DFT results

| Crystal | Symmetry | System | Functional | Remark | Total magnetic moment per atom [μB per atom] |
|---|---|---|---|---|---|
| MnTeO3 | P21/c | - | HSE06 | not the ground state | 1.00 |
| Al6Co4NiRh | Imm2 | under uniaxial strain of +0.5% in the [001] direction | PBEsol | - | 0.06 |
| Fe2Ga2Zr | I4/mmm | - | r²SCAN | - | 0.94 |
| Cu3MoS4 | P-43m | - | PBEsol+SOC | - | 0.11 |
| CrPt12Zn3 | P4/mmm | - | r²SCAN | - | 0.16 |
| Co5Pd3 | R3m | moments aligned ferromagnetically | r²SCAN | - | 1.34 |
| BaFe2Se4 | I4/m | under biaxial strain of +1.5% in the (001) plane | r2SCAN+rVV10 | not the ground state | 0.86 |
| CrI6Mn2 | C2/m | +1% biaxial (001) strain at constant perpendicular cell length | r2SCAN+rVV10 | - | 1.56 |
| Cr3Se8Sn2 | C2/m | - | HSE06 | - | 0.67 |
| Hf4NbFe5 | P4/mmm | spins alternating (110) planes | r²SCAN | - | 0.00 |
| RuCo2NiAl4 | P4/mmm | -1.2% biaxial strain in the (100) plane | r²SCAN | - | 0.11 |
| AlCoFe2Sc2 | C2/m | under biaxial strain of +1% in the (100) plane | r²SCAN | - | 0.65 |
| TaFeB | Cmcm | at 8 GPa | HSE06 | - | 0.76 |
| CeInZn | P6_3/mmc | - | LDA (VWN) | - | 0.21 |
| Ru4CoAu4 | I4/mmm | - | PBEsol | - | 0.36 |
| Dy2CuO4 | I4/mmm | - | PBEsol | - | 1.45 |
| gamma′-Co4N | - | - | MS-PBEl | - | 1.27 |
| CrFe2Mn | Fm-3m | - | PBEsol+SOC | doubtful | 1.30 |
| Mn2AlB2 MAB phase | Cmmm | spins up-up-down | r²SCAN | - | 0.21 |
| Co4FePt | P6/mmm | - | r2SCAN+rVV10 | - | 1.79 |
| Ge2Ir2U | I4/mmm | +3% biaxial (001) strain at constant perpendicular cell length | PBEsol | not the ground state | 0.49 |
| Co5Mo2Rh | Amm2 | +3% biaxial (010) strain at constant perpendicular cell length | HSE06 | - | 1.04 |
| LaMnSiN | P4/nmm | - | PBEsol | - | 0.32 |
| Co6PdPt | P4/mmm | +3.6% axial strain along [110] at fixed cross-section | PBEsol+SOC | - | 1.40 |